r2SCAN gives trigonal AcBiTiO6 (P-31c) an electron effective mass of 0.78 m_e. r2SCAN predicts that YNiAl (Pnma) has an elastic constant (C11) of 141 GPa, an elastic constant (C12) of 66.2 GPa, an elastic constant (C13) of 79.8 GPa, an elastic constant (C22) of 161 GPa, an elastic constant (C23) of 82.2 GPa and an elastic constant (C33) of 136 GPa.